Relaxed structures from a DFT study of these cases:
- H2 adsorbed on AlN(0001), with NH2 on three in four of the top Al atoms and NH3 on the rest, carrying the product of Ru(dmbd)(CO)3 → Ru(dmbd)(CO)2* + CO
- the reaction Ru(dmbd)(CO)2* + H2 → RuH(CO)2(dmbd·H)* (and then RuC8H12O2 leaves to the gas) on AlN(0001), with NH2 on three in four of the top Al atoms and NH3 on the rest, carrying the product of Ru(dmbd)(CO)3 → Ru(dmbd)(CO)2* + CO
- the reaction Ru(dmbd)(CO)2* + H2 → Ru(dmbd)(CO)2(H2) (which leaves the surface) on AlN(0001), with NH2 on three in four of the top Al atoms and NH3 on the rest, carrying the product of Ru(dmbd)(CO)3 → Ru(dmbd)(CO)2* + CO
- the reaction Ru(dmbd)(CO)2* + H2 → Ru(dmbd)(CO)(H2)* + CO on AlN(0001), with NH2 on three in four of the top Al atoms and NH3 on the rest, carrying the product of Ru(dmbd)(CO)3 → Ru(dmbd)(CO)2* + CO

They can include metastable forms and reference structures, such as a clean host or a free molecule. Learned potentials proposed many of the starting structures, and made any amorphous part.

A slab (Al48C8H46N60O2Ru), relaxed in r2SCAN+rVV10 with the first 57 atoms held:
165
Lattice="10.7517 0 0 -5.3759 9.3113 0 0 0 32.5" pbc="T T F"
H 1.787 0.009 6
H -0.886 1.552 6
H 1.786 3.095 6
H 7.163 3.113 6
H 4.49 4.656 6
H 1.787 6.216 6
H 7.163 6.199 6
H -0.885 7.759 6
H 1.787 9.303 6
N 7.169 0.002 7.022
N 4.48 1.552 7.023
N 9.854 1.552 7.022
N 1.793 3.106 7.022
N 7.169 3.103 7.022
N -0.896 4.656 7.023
N 4.478 4.656 7.022
N -3.583 6.209 7.023
N 1.793 6.206 7.022
N -0.897 7.76 7.023
N 4.48 7.759 7.023
N -3.583 9.31 7.023
Al 3.621 0.063 7.587
Al 0.896 1.552 7.617
Al 6.199 1.552 7.587
Al 3.62 3.04 7.587
Al -1.755 3.167 7.587
Al 0.823 4.656 7.587
Al 6.272 4.656 7.617
Al -1.755 6.144 7.587
Al 3.62 6.271 7.587
Al 0.896 7.76 7.617
Al 6.199 7.759 7.587
Al 3.621 9.248 7.587
N 3.584 0 9.482
N 8.96 0 9.482
N 0.896 1.552 9.482
N 6.272 1.552 9.482
N -1.792 3.104 9.482
N 3.584 3.104 9.482
N 0.896 4.656 9.482
N 6.272 4.656 9.482
N -1.792 6.208 9.482
N 3.584 6.208 9.482
N -4.48 7.759 9.482
N 0.896 7.759 9.482
Al 1.792 0 10.07
Al 7.168 0 10.07
Al -0.896 1.552 10.07
Al 4.48 1.552 10.07
Al 1.792 3.104 10.07
Al 7.168 3.104 10.07
Al -0.896 4.656 10.07
Al 4.48 4.656 10.07
Al -3.584 6.208 10.07
Al 1.792 6.208 10.07
Al -0.896 7.759 10.07
Al 4.48 7.759 10.07
N 1.79 0.006 11.946
N 7.164 3.108 11.949
N 7.164 6.204 11.948
N -0.889 7.758 11.947
N 1.791 9.306 11.948
N -0.891 1.549 11.951
N 4.479 1.553 11.958
N 1.788 3.102 11.952
N -0.895 4.656 11.954
N 4.483 4.655 11.951
N 1.792 6.211 11.956
N 4.479 7.761 11.96
Al 8.954 0.004 12.569
Al 6.279 1.55 12.556
Al 0.897 1.553 12.585
Al 3.578 3.109 12.568
Al 8.959 3.099 12.556
Al 0.899 4.656 12.568
Al 6.27 4.657 12.581
Al -1.795 6.212 12.558
Al 3.586 6.203 12.568
Al -4.473 7.763 12.559
Al 0.897 7.761 12.582
Al -1.795 9.303 12.554
N 6.279 1.546 14.436
N 8.959 3.1 14.429
N -1.797 6.212 14.435
N -4.469 7.767 14.436
N -1.793 9.299 14.429
N 8.947 0.004 14.457
N 0.898 1.554 14.466
N 3.576 3.102 14.454
N 0.894 4.662 14.454
N 6.269 4.657 14.46
N 3.595 6.202 14.453
N 0.899 7.764 14.464
Al 4.483 1.541 14.958
Al -0.907 4.656 14.983
Al 4.49 7.764 14.981
Al 1.8 0.007 15.074
Al 7.151 0.008 15.092
Al -0.898 1.558 15.078
Al 1.782 3.108 15.094
Al 7.172 3.104 15.064
Al 4.485 4.644 15.092
Al 1.802 6.213 15.068
Al 7.165 6.209 15.068
Al -0.892 7.755 15.072
N 1.898 0.097 16.932
N -0.851 1.499 16.933
N 4.488 1.49 16.881
N 1.661 3.164 16.938
N 7.213 3.163 16.908
N 4.516 4.512 16.94
N -1.004 4.665 16.92
N 7.074 6.242 16.928
N 1.909 6.317 16.904
N -0.851 7.674 16.923
N 4.625 7.8 16.913
N 1.888 9.269 17.01
H 1.997 8.246 17.106
H 8.208 0.313 17.161
H 3.606 1.032 17.185
H -0.042 2.045 17.232
H 4.535 2.452 17.231
H 6.323 3.541 17.232
H -1.896 4.199 17.184
H -0.989 5.645 17.247
H 5.487 7.275 17.179
H 4.703 8.784 17.218
H 1.106 0.581 17.342
H 5.281 0.976 17.275
H -0.224 4.14 17.317
H 7.059 5.307 17.324
H 7.307 2.289 17.413
H 1.762 4.057 17.397
H 3.674 4.214 17.412
H 2.643 5.795 17.362
H -2.874 6.674 17.371
H 3.814 7.386 17.37
H 0.001 8.008 17.359
H -1.578 8.189 17.404
H -3.48 8.514 17.409
H 9.135 1.906 17.457
H 2.026 2.439 17.541
H 5.005 5.177 17.525
H 1.091 6.3 17.494
Ru 7.015 0.012 19.425
H 4.927 1.849 19.435
H 6.657 2.77 19.475
C 1.073 7.546 19.638
C 3.437 8.844 19.718
H 4.109 0.26 19.785
C 5.013 0.858 19.867
H 8.399 2.557 19.944
O 0.719 6.481 19.924
C 7.397 2.139 19.954
O 4.512 8.586 20.055
C 5.781 0.69 21.065
C 7.042 1.371 21.11
H -0.812 8.415 21.824
H 8.989 1.498 21.987
C -0.081 9.137 22.189
C 7.967 1.264 22.285
H 7.961 0.275 22.742
H 0.72 8.591 22.684
H 4.796 0.448 22.939
H 7.671 1.99 23.049

A slab (Al48C7H48N60ORu), relaxed in r2SCAN+rVV10 with the first 57 atoms held:
165
Lattice="10.7517 0 0 -5.3759 9.3113 0 0 0 32.5" pbc="T T F"
H 1.787 0.009 6
H -0.886 1.552 6
H 1.786 3.095 6
H 7.163 3.113 6
H 4.49 4.656 6
H 1.787 6.216 6
H 7.163 6.199 6
H -0.885 7.759 6
H 1.787 9.303 6
N 7.169 0.002 7.022
N 4.48 1.552 7.023
N 9.854 1.552 7.022
N 1.793 3.106 7.022
N 7.169 3.103 7.022
N -0.896 4.656 7.023
N 4.478 4.656 7.022
N -3.583 6.209 7.023
N 1.793 6.206 7.022
N -0.897 7.76 7.023
N 4.48 7.759 7.023
N -3.583 9.31 7.023
Al 3.621 0.063 7.587
Al 0.896 1.552 7.617
Al 6.199 1.552 7.587
Al 3.62 3.04 7.587
Al -1.755 3.167 7.587
Al 0.823 4.656 7.587
Al 6.272 4.656 7.617
Al -1.755 6.144 7.587
Al 3.62 6.271 7.587
Al 0.896 7.76 7.617
Al 6.199 7.759 7.587
Al 3.621 9.248 7.587
N 3.584 0 9.482
N 8.96 0 9.482
N 0.896 1.552 9.482
N 6.272 1.552 9.482
N -1.792 3.104 9.482
N 3.584 3.104 9.482
N 0.896 4.656 9.482
N 6.272 4.656 9.482
N -1.792 6.208 9.482
N 3.584 6.208 9.482
N -4.48 7.759 9.482
N 0.896 7.759 9.482
Al 1.792 0 10.07
Al 7.168 0 10.07
Al -0.896 1.552 10.07
Al 4.48 1.552 10.07
Al 1.792 3.104 10.07
Al 7.168 3.104 10.07
Al -0.896 4.656 10.07
Al 4.48 4.656 10.07
Al -3.584 6.208 10.07
Al 1.792 6.208 10.07
Al -0.896 7.759 10.07
Al 4.48 7.759 10.07
N 1.791 0.005 11.946
N 7.163 3.108 11.949
N 7.163 6.204 11.947
N -0.888 7.758 11.947
N 1.79 9.307 11.949
N -0.891 1.548 11.95
N 4.48 1.554 11.957
N 1.79 3.103 11.952
N -0.894 4.655 11.953
N 4.482 4.655 11.953
N 1.793 6.212 11.955
N 4.479 7.759 11.96
Al 8.954 0.003 12.568
Al 6.278 1.55 12.559
Al 0.899 1.553 12.581
Al 3.58 3.109 12.571
Al 8.958 3.099 12.552
Al 0.901 4.658 12.568
Al 6.269 4.657 12.582
Al -1.796 6.21 12.553
Al 3.585 6.203 12.573
Al -4.474 7.762 12.559
Al 0.899 7.76 12.584
Al -1.794 9.306 12.554
N 6.278 1.547 14.441
N 8.958 3.099 14.424
N -1.799 6.209 14.427
N -4.469 7.767 14.437
N -1.79 9.302 14.429
N 8.947 0.002 14.455
N 0.902 1.554 14.459
N 3.579 3.102 14.458
N 0.895 4.663 14.454
N 6.268 4.657 14.461
N 3.592 6.203 14.461
N 0.9 7.763 14.467
Al 4.485 1.542 14.974
Al -0.907 4.653 14.976
Al 4.489 7.764 14.988
Al 1.802 0.008 15.07
Al 7.154 0.009 15.094
Al -0.895 1.556 15.065
Al 1.782 3.108 15.09
Al 7.174 3.104 15.066
Al 4.485 4.645 15.099
Al 1.799 6.213 15.084
Al 7.165 6.208 15.066
Al -0.896 7.751 15.054
N 1.904 0.099 16.929
N -0.831 1.494 16.913
N 4.478 1.493 16.904
N 1.654 3.175 16.934
N 7.216 3.152 16.915
N 4.52 4.522 16.944
N -1 4.656 16.911
N 7.085 6.244 16.926
N 1.896 6.312 16.921
N -0.86 7.656 16.904
N 4.634 7.811 16.922
N 1.881 9.273 17.011
H 1.982 8.25 17.111
H 8.2 0.304 17.195
H 3.593 1.03 17.194
H -0.037 2.062 17.214
H 6.324 3.535 17.228
H -1.886 4.185 17.183
H -0.985 5.637 17.232
H 5.502 7.293 17.18
H 4.705 8.801 17.216
H 1.105 0.583 17.326
H 5.27 0.989 17.315
H 4.518 2.453 17.26
H -0.209 4.135 17.295
H 7.049 5.313 17.33
H 0 8.003 17.311
H 9.145 1.872 17.442
H 7.269 2.253 17.383
H 1.781 4.082 17.362
H 3.68 4.232 17.424
H 2.647 5.844 17.407
H -2.851 6.662 17.359
H 3.84 7.391 17.397
H -1.578 8.19 17.38
H -3.483 8.511 17.398
H 2.036 2.464 17.541
H 5.009 5.186 17.53
H 1.097 6.366 17.538
H 0.084 8.533 19.156
H 6.343 2.779 19.326
Ru 6.94 0.066 19.416
H 8.307 2.451 19.395
C 2.636 7.878 19.642
H 4.742 2.021 19.755
C 5.825 1.96 19.813
H 9.549 1.21 19.873
C 8.503 1.501 19.887
O 3.304 6.957 19.885
H 0.342 8.428 20.051
C 6.349 1.404 21.02
C 7.759 1.158 21.069
H 4.421 0.899 21.799
H 9.365 0.07 21.964
C 5.439 1.049 22.16
C 8.437 0.556 22.264
H 5.752 0.154 22.695
H 2.444 9.132 22.777
H 5.412 1.877 22.876
H 8.693 1.342 22.982

A slab (Al48C7H48N60ORu), relaxed in r2SCAN+rVV10 with the first 57 atoms held:
165
Lattice="10.7517 0 0 -5.3759 9.3113 0 0 0 32.5" pbc="T T F"
H 1.787 0.009 6
H -0.886 1.552 6
H 1.786 3.095 6
H 7.163 3.113 6
H 4.49 4.656 6
H 1.787 6.216 6
H 7.163 6.199 6
H -0.885 7.759 6
H 1.787 9.303 6
N 7.169 0.002 7.022
N 4.48 1.552 7.023
N 9.854 1.552 7.022
N 1.793 3.106 7.022
N 7.169 3.103 7.022
N -0.896 4.656 7.023
N 4.478 4.656 7.022
N -3.583 6.209 7.023
N 1.793 6.206 7.022
N -0.897 7.76 7.023
N 4.48 7.759 7.023
N -3.583 9.31 7.023
Al 3.621 0.063 7.587
Al 0.896 1.552 7.617
Al 6.199 1.552 7.587
Al 3.62 3.04 7.587
Al -1.755 3.167 7.587
Al 0.823 4.656 7.587
Al 6.272 4.656 7.617
Al -1.755 6.144 7.587
Al 3.62 6.271 7.587
Al 0.896 7.76 7.617
Al 6.199 7.759 7.587
Al 3.621 9.248 7.587
N 3.584 0 9.482
N 8.96 0 9.482
N 0.896 1.552 9.482
N 6.272 1.552 9.482
N -1.792 3.104 9.482
N 3.584 3.104 9.482
N 0.896 4.656 9.482
N 6.272 4.656 9.482
N -1.792 6.208 9.482
N 3.584 6.208 9.482
N -4.48 7.759 9.482
N 0.896 7.759 9.482
Al 1.792 0 10.07
Al 7.168 0 10.07
Al -0.896 1.552 10.07
Al 4.48 1.552 10.07
Al 1.792 3.104 10.07
Al 7.168 3.104 10.07
Al -0.896 4.656 10.07
Al 4.48 4.656 10.07
Al -3.584 6.208 10.07
Al 1.792 6.208 10.07
Al -0.896 7.759 10.07
Al 4.48 7.759 10.07
N 1.79 0.005 11.946
N 7.163 3.108 11.949
N 7.163 6.204 11.947
N -0.889 7.758 11.947
N 1.79 9.307 11.949
N -0.891 1.548 11.951
N 4.48 1.554 11.957
N 1.79 3.103 11.952
N -0.894 4.656 11.953
N 4.482 4.655 11.953
N 1.793 6.212 11.955
N 4.479 7.759 11.96
Al 8.954 0.003 12.568
Al 6.278 1.55 12.559
Al 0.899 1.553 12.581
Al 3.58 3.109 12.571
Al 8.958 3.099 12.552
Al 0.901 4.658 12.568
Al 6.269 4.657 12.582
Al -1.796 6.21 12.553
Al 3.584 6.203 12.573
Al -4.474 7.762 12.559
Al 0.899 7.761 12.584
Al -1.794 9.306 12.554
N 6.278 1.547 14.441
N 8.958 3.099 14.424
N -1.799 6.209 14.427
N -4.469 7.767 14.437
N -1.79 9.302 14.428
N 8.947 0.002 14.455
N 0.901 1.554 14.459
N 3.579 3.102 14.458
N 0.895 4.664 14.454
N 6.268 4.657 14.461
N 3.592 6.203 14.461
N 0.9 7.764 14.467
Al 4.485 1.542 14.973
Al -0.907 4.654 14.975
Al 4.489 7.765 14.988
Al 1.802 0.008 15.069
Al 7.154 0.009 15.094
Al -0.895 1.556 15.065
Al 1.782 3.108 15.09
Al 7.174 3.105 15.066
Al 4.485 4.646 15.099
Al 1.799 6.213 15.084
Al 7.165 6.208 15.066
Al -0.896 7.751 15.054
N 1.904 0.099 16.929
N -0.831 1.495 16.914
N 4.478 1.494 16.903
N 1.653 3.176 16.934
N 7.215 3.153 16.915
N 4.52 4.523 16.944
N -1 4.657 16.911
N 7.085 6.244 16.926
N 1.896 6.313 16.922
N -0.86 7.657 16.904
N 4.634 7.812 16.922
N 1.882 9.273 17.011
H 1.982 8.25 17.112
H 8.2 0.304 17.194
H 3.593 1.029 17.193
H -0.037 2.063 17.213
H 6.322 3.534 17.226
H -1.887 4.186 17.182
H -0.985 5.638 17.232
H 5.502 7.294 17.18
H 4.705 8.802 17.216
H 1.105 0.584 17.326
H 5.27 0.991 17.314
H 4.516 2.453 17.259
H -0.21 4.135 17.295
H 7.049 5.313 17.329
H -0.001 8.009 17.31
H 9.145 1.872 17.442
H 7.269 2.253 17.381
H 1.779 4.083 17.362
H 3.68 4.232 17.424
H 2.646 5.844 17.408
H -2.852 6.662 17.36
H 3.839 7.393 17.396
H -1.579 8.191 17.379
H -3.483 8.512 17.398
H 2.036 2.465 17.541
H 5.008 5.186 17.53
H 1.097 6.369 17.538
H 0.104 8.503 19.159
H 6.307 2.765 19.314
Ru 6.944 0.066 19.417
H 8.277 2.47 19.384
C 2.659 7.893 19.648
C 5.801 1.946 19.811
H 4.717 1.991 19.756
H 9.536 1.248 19.864
C 8.486 1.525 19.879
O 3.334 6.978 19.894
H 0.356 8.414 20.053
C 6.336 1.402 21.017
C 7.75 1.177 21.064
H 4.418 0.872 21.804
H 9.377 0.121 21.961
C 5.435 1.039 22.161
C 8.439 0.589 22.26
H 5.762 0.15 22.698
H 2.459 9.154 22.774
H 5.399 1.869 22.874
H 8.678 1.38 22.977

A slab (Al48C8H46N60O2Ru), relaxed in r2SCAN+rVV10 with the first 57 atoms held:
165
Lattice="10.7517 0 0 -5.3759 9.3113 0 0 0 32.5" pbc="T T F"
H 1.787 0.009 6
H -0.886 1.552 6
H 1.786 3.095 6
H 7.163 3.113 6
H 4.49 4.656 6
H 1.787 6.216 6
H 7.163 6.199 6
H -0.885 7.759 6
H 1.787 9.303 6
N 7.169 0.002 7.022
N 4.48 1.552 7.023
N 9.854 1.552 7.022
N 1.793 3.106 7.022
N 7.169 3.103 7.022
N -0.896 4.656 7.023
N 4.478 4.656 7.022
N -3.583 6.209 7.023
N 1.793 6.206 7.022
N -0.897 7.76 7.023
N 4.48 7.759 7.023
N -3.583 9.31 7.023
Al 3.621 0.063 7.587
Al 0.896 1.552 7.617
Al 6.199 1.552 7.587
Al 3.62 3.04 7.587
Al -1.755 3.167 7.587
Al 0.823 4.656 7.587
Al 6.272 4.656 7.617
Al -1.755 6.144 7.587
Al 3.62 6.271 7.587
Al 0.896 7.76 7.617
Al 6.199 7.759 7.587
Al 3.621 9.248 7.587
N 3.584 0 9.482
N 8.96 0 9.482
N 0.896 1.552 9.482
N 6.272 1.552 9.482
N -1.792 3.104 9.482
N 3.584 3.104 9.482
N 0.896 4.656 9.482
N 6.272 4.656 9.482
N -1.792 6.208 9.482
N 3.584 6.208 9.482
N -4.48 7.759 9.482
N 0.896 7.759 9.482
Al 1.792 0 10.07
Al 7.168 0 10.07
Al -0.896 1.552 10.07
Al 4.48 1.552 10.07
Al 1.792 3.104 10.07
Al 7.168 3.104 10.07
Al -0.896 4.656 10.07
Al 4.48 4.656 10.07
Al -3.584 6.208 10.07
Al 1.792 6.208 10.07
Al -0.896 7.759 10.07
Al 4.48 7.759 10.07
N 1.79 0.005 11.946
N 7.163 3.108 11.949
N 7.162 6.204 11.946
N -0.888 7.758 11.947
N 1.79 9.308 11.948
N -0.891 1.548 11.951
N 4.48 1.554 11.957
N 1.79 3.103 11.952
N -0.894 4.656 11.952
N 4.482 4.655 11.953
N 1.793 6.212 11.955
N 4.479 7.76 11.96
Al 8.954 0.002 12.568
Al 6.277 1.55 12.559
Al 0.899 1.553 12.581
Al 3.58 3.109 12.571
Al 8.958 3.099 12.552
Al 0.901 4.658 12.568
Al 6.269 4.657 12.583
Al -1.797 6.21 12.552
Al 3.585 6.203 12.573
Al -4.474 7.762 12.56
Al 0.899 7.761 12.582
Al -1.794 9.306 12.554
N 6.276 1.547 14.442
N 8.958 3.099 14.423
N -1.801 6.208 14.426
N -4.47 7.767 14.439
N -1.791 9.301 14.428
N 8.946 0.002 14.456
N 0.903 1.554 14.459
N 3.578 3.102 14.459
N 0.895 4.665 14.455
N 6.269 4.657 14.462
N 3.593 6.203 14.461
N 0.903 7.765 14.464
Al 4.483 1.541 14.976
Al -0.908 4.654 14.976
Al -0.894 7.75 15.05
Al 4.489 7.764 14.99
Al 1.802 0.007 15.072
Al 7.153 0.01 15.094
Al -0.894 1.556 15.062
Al 1.782 3.109 15.092
Al 7.174 3.105 15.064
Al 4.485 4.644 15.1
Al 1.8 6.214 15.081
Al 7.165 6.209 15.069
N 1.9 0.111 16.928
N -0.837 1.496 16.91
N 4.473 1.485 16.907
N 7.217 3.147 16.913
N 1.653 3.175 16.935
N 4.518 4.518 16.945
N -1 4.659 16.911
N 7.069 6.234 16.928
N 1.906 6.323 16.919
N -0.842 7.641 16.89
N 4.625 7.813 16.928
N 1.873 9.277 17.018
H 1.974 8.254 17.121
H 8.19 0.311 17.207
H 3.585 1.021 17.192
H -0.041 2.059 17.213
H 6.324 3.529 17.227
H -1.886 4.191 17.186
H -0.982 5.644 17.225
H 5.49 7.291 17.187
H 4.697 8.804 17.22
H 1.096 0.583 17.328
H 5.264 0.976 17.31
H 4.515 2.443 17.267
H -0.21 4.138 17.296
H 7.046 5.3 17.324
H 0.001 8.008 17.316
H 9.136 1.895 17.417
H 7.262 2.245 17.376
H 1.778 4.077 17.375
H 3.681 4.221 17.425
H 2.645 5.826 17.395
H -2.895 6.669 17.394
H 3.819 7.395 17.388
H -1.58 8.108 17.4
H -3.445 8.541 17.428
H 2.027 2.456 17.539
H 5.011 5.179 17.53
H 1.096 6.355 17.524
Ru 6.86 0.101 19.413
H 8.508 2.329 19.398
H 6.622 2.878 19.354
C 2.384 7.785 19.705
C -0.195 8.61 19.659
C 6.012 2.114 19.824
H 4.943 2.301 19.762
H 9.623 0.968 19.875
C 8.616 1.372 19.899
O 2.937 6.815 20.011
O -1.226 8.196 19.983
C 6.464 1.488 21.031
C 7.842 1.096 21.07
H 4.496 1.226 21.829
H 3.953 9.148 21.95
C 5.529 1.242 22.177
C 8.445 0.398 22.252
H 5.729 0.308 22.699
H 2.378 9.024 22.74
H 5.619 2.058 22.901
H 8.762 1.14 22.991

A slab (Al48C8H48N60O2Ru), relaxed in r2SCAN+rVV10 with the first 57 atoms held:
167
Lattice="10.7517 0 0 -5.3759 9.3113 0 0 0 32.5" pbc="T T F"
H 1.787 0.009 6
H -0.886 1.552 6
H 1.786 3.095 6
H 7.163 3.113 6
H 4.49 4.656 6
H 1.787 6.216 6
H 7.163 6.199 6
H -0.885 7.759 6
H 1.787 9.303 6
N 7.169 0.002 7.022
N 4.48 1.552 7.023
N 9.854 1.552 7.022
N 1.793 3.106 7.022
N 7.169 3.103 7.022
N -0.896 4.656 7.023
N 4.478 4.656 7.022
N -3.583 6.209 7.023
N 1.793 6.206 7.022
N -0.897 7.76 7.023
N 4.48 7.759 7.023
N -3.583 9.31 7.023
Al 3.621 0.063 7.587
Al 0.896 1.552 7.617
Al 6.199 1.552 7.587
Al 3.62 3.04 7.587
Al -1.755 3.167 7.587
Al 0.823 4.656 7.587
Al 6.272 4.656 7.617
Al -1.755 6.144 7.587
Al 3.62 6.271 7.587
Al 0.896 7.76 7.617
Al 6.199 7.759 7.587
Al 3.621 9.248 7.587
N 3.584 0 9.482
N 8.96 0 9.482
N 0.896 1.552 9.482
N 6.272 1.552 9.482
N -1.792 3.104 9.482
N 3.584 3.104 9.482
N 0.896 4.656 9.482
N 6.272 4.656 9.482
N -1.792 6.208 9.482
N 3.584 6.208 9.482
N -4.48 7.759 9.482
N 0.896 7.759 9.482
Al 1.792 0 10.07
Al 7.168 0 10.07
Al -0.896 1.552 10.07
Al 4.48 1.552 10.07
Al 1.792 3.104 10.07
Al 7.168 3.104 10.07
Al -0.896 4.656 10.07
Al 4.48 4.656 10.07
Al -3.584 6.208 10.07
Al 1.792 6.208 10.07
Al -0.896 7.759 10.07
Al 4.48 7.759 10.07
N 1.79 0.005 11.945
N 7.164 3.108 11.949
N 7.164 6.204 11.948
N -0.889 7.757 11.946
N 1.791 9.306 11.948
N -0.892 1.549 11.952
N 4.48 1.554 11.958
N 1.789 3.103 11.95
N -0.895 4.656 11.954
N 4.483 4.656 11.952
N 1.792 6.211 11.956
N 4.479 7.761 11.959
Al 8.954 0.002 12.57
Al 6.28 1.55 12.558
Al 0.898 1.553 12.581
Al 3.578 3.111 12.565
Al 8.957 3.1 12.556
Al 0.899 4.656 12.567
Al 6.27 4.656 12.584
Al -1.796 6.211 12.557
Al 3.586 6.204 12.57
Al -4.474 7.762 12.561
Al 0.897 7.761 12.583
Al -1.794 9.303 12.552
N 6.281 1.545 14.44
N 8.955 3.101 14.43
N -1.797 6.212 14.434
N -4.471 7.767 14.439
N -1.791 9.299 14.425
N 8.946 0.001 14.458
N 0.902 1.555 14.459
N 3.576 3.106 14.45
N 0.893 4.661 14.452
N 6.269 4.656 14.464
N 3.594 6.204 14.457
N 0.899 7.764 14.465
Al 4.481 1.544 14.951
Al -0.907 4.655 14.981
Al 4.488 7.763 14.993
Al 1.802 0.008 15.069
Al 7.153 0.006 15.095
Al -0.894 1.557 15.065
Al 1.783 3.108 15.092
Al 7.171 3.103 15.075
Al 4.484 4.645 15.095
Al 1.8 6.211 15.07
Al 7.165 6.209 15.069
Al -0.893 7.755 15.068
N 1.911 0.104 16.924
N -0.835 1.499 16.914
N 4.494 1.494 16.871
N 1.663 3.17 16.936
N 7.206 3.152 16.927
N 4.521 4.519 16.941
N -0.999 4.665 16.918
N 7.082 6.24 16.929
N 1.901 6.311 16.903
N -0.855 7.674 16.918
N 4.641 7.817 16.927
N 1.894 9.252 17.019
H 1.998 8.224 17.1
H 8.217 0.283 17.183
H 3.617 1.027 17.18
H 5.299 0.974 17.231
H -0.04 2.064 17.216
H 4.545 2.447 17.242
H 6.316 3.535 17.247
H -1.886 4.195 17.189
H -0.988 5.645 17.244
H 5.505 7.29 17.181
H 4.734 8.808 17.211
H 1.13 0.603 17.336
H -0.213 4.144 17.313
H 7.064 5.306 17.326
H 9.136 1.892 17.424
H 7.279 2.264 17.414
H 1.775 4.074 17.374
H 3.684 4.225 17.424
H 2.661 5.834 17.368
H -2.861 6.671 17.365
H 3.845 7.435 17.434
H 0.005 7.984 17.355
H -1.572 8.197 17.406
H -3.464 8.528 17.411
H 2.043 2.46 17.546
H 5.015 5.189 17.516
H 1.094 6.288 17.508
H 3.046 8.483 19.266
H 8.315 2.694 19.366
Ru 1.604 9.29 19.394
C 5.231 0.729 19.625
H 9.368 1.235 19.721
C 0.976 7.562 19.652
C 8.413 1.724 19.842
O 4.144 1.037 19.87
O 0.664 6.489 19.954
H 6.427 3.247 20.617
C 7.582 1.46 20.941
H 4.321 9.045 21.115
C 6.66 2.546 21.421
C 7.585 0.135 21.51
H 3.414 7.667 21.735
H 5.73 2.179 21.847
C 3.525 8.75 21.794
H 7.183 3.104 22.204
H 5.557 0.148 22.325
C 1.181 9.1 22.563
H 1.122 8.016 22.677
H 3.839 8.993 22.817
H 6.847 0.2 23.538
